Computed values

| Compound | Space group | Case | Method | Remark | Result |
|---|---|---|---|---|---|
| bixbyite In2O3 | Ia-3 | point defect B_In, boron relaxed away from the ideal C2 indium position, +2 charged defects at 1×10²⁰ per cm³, scattering by free carriers omitted | PBEsol (partly with r2SCAN force constants) + T-matrix and Boltzmann transport | the same calculation in r2SCAN missed its lab check on dopants that give free carriers | mean rate of pure mass-difference scattering of phonons by defects at 0.5 THz 0.014 ns⁻¹; mean rate of pure mass-difference scattering of phonons by defects at 1 THz 0.20 ns⁻¹; mean rate of pure mass-difference scattering of phonons by defects at 1.5 THz 0.92 ns⁻¹; mean rate of pure mass-difference scattering of phonons by defects at 2 THz 2.7 ns⁻¹; mean rate of pure mass-difference scattering of phonons by defects at 3 THz 11 ns⁻¹; mean rate of pure mass-difference scattering of phonons by defects at 4 THz 34 ns⁻¹ |
| baddeleyite-type HfO2 | - | point defect Er_Hf, charge -1, defect conc. 1E20 cm-3, w/o free-carrier scattering | r2SCAN + T-matrix and Boltzmann transport | this method missed its lab check on dopants that give free carriers; the host's anharmonic force constants fit less well than usual | mean rate of pure mass-difference scattering of phonons by defects at 1.5 THz 0.0052 ns⁻¹; mean rate of pure mass-difference scattering of phonons by defects at 2 THz 0.020 ns⁻¹; mean rate of pure mass-difference scattering of phonons by defects at 3 THz 0.18 ns⁻¹; mean rate of pure mass-difference scattering of phonons by defects at 4 THz 0.60 ns⁻¹; mean rate of pure mass-difference scattering of phonons by defects at 6 THz 0.80 ns⁻¹; mean rate of pure mass-difference scattering of phonons by defects at 8 THz 0.34 ns⁻¹ |
| cubic BAs | F-43m | point defect Hf_B, 1×10²⁰ cm⁻³ defects in the -1 charge state, Hf displaced on relaxation into an interstitial–vacancy-like pair, without phonon–carrier scattering | HSE06 (partly with r2SCAN force constants) + T-matrix and Boltzmann transport | the same calculation in r2SCAN missed its lab check on dopants that give free carriers; rough, as its electronic state depends on the k-points; rough, as a distortion around the defect is nearly unstable | mean rate of pure mass-difference scattering of phonons by defects at 1.5 THz 1.6 ns⁻¹; mean rate of pure mass-difference scattering of phonons by defects at 2 THz 7.8 ns⁻¹; mean rate of pure mass-difference scattering of phonons by defects at 3 THz 200 ns⁻¹; mean rate of pure mass-difference scattering of phonons by defects at 4 THz 100 ns⁻¹; mean rate of pure mass-difference scattering of phonons by defects at 6 THz 41 ns⁻¹; mean rate of pure mass-difference scattering of phonons by defects at 8 THz 67 ns⁻¹ |
| ZnInGaO4 | R3m | point defect Be_Zn, ordered approximant, 1×10²⁶ neutral defects/m³ | PBEsol (partly with r2SCAN force constants) + T-matrix and Boltzmann transport | the same calculation in r2SCAN missed its lab check; the real, disordered material conducts heat much less well | mean rate of pure mass-difference scattering of phonons by defects at 1.5 THz 0.37 ns⁻¹ |
| zincite (ZnO) | - | point defect Co_Zn, neutral charge state, spin moment 3 μB, defect density 1×10²⁰ cm⁻³ | r2SCAN + T-matrix and Boltzmann transport | this method missed its lab check; leaves out scattering by the defect's spin or reorientation; the change in the bonds probably reaches beyond the atoms calculated | mean rate of pure mass-difference scattering of phonons by defects at 1.5 THz 0.0095 ns⁻¹; mean rate of pure mass-difference scattering of phonons by defects at 2 THz 0.034 ns⁻¹; mean rate of pure mass-difference scattering of phonons by defects at 3 THz 0.48 ns⁻¹; mean rate of pure mass-difference scattering of phonons by defects at 4 THz 0.83 ns⁻¹ |
| cubic diamond (C) | - | point defect W_C, 1×10²⁰ cm⁻³ defects in the +2 charge state, W displaced from the lattice site on relaxation, without phonon–carrier scattering | HSE06 (partly with r2SCAN force constants) + T-matrix and Boltzmann transport | the same calculation in r2SCAN missed its lab check on dopants that give free carriers; from a small supercell, whose images affect the defect strongly | mean rate of pure mass-difference scattering of phonons by defects at 4 THz 24 ns⁻¹; mean rate of pure mass-difference scattering of phonons by defects at 6 THz 1300 ns⁻¹; mean rate of pure mass-difference scattering of phonons by defects at 8 THz 270 ns⁻¹; mean rate of pure mass-difference scattering of phonons by defects at 12 THz 78 ns⁻¹; mean rate of pure mass-difference scattering of phonons by defects at 16 THz 55 ns⁻¹; mean rate of pure mass-difference scattering of phonons by defects at 24 THz 75 ns⁻¹ |